First-principles data

formula; space group; system; theory; length of the most stretched C–C bond at 0% tensile strain [Å]; length of the most stretched C–C bond at 1% tensile strain [Å]; length of the most stretched C–C bond at 2.5% tensile strain [Å]; length of the most stretched C–C bond at 5% tensile strain [Å]; length of the most stretched C–C bond at 7.5% tensile strain [Å]; length of the most stretched C–C bond at 10% tensile strain [Å]
C; P63/mmc, hexagonal; graphite-type, tensile axis ∥ [2-1-10], all other σij = 0; r2SCAN+rVV10; 1.417; 1.427; 1.440; 1.463; 1.489; 1.515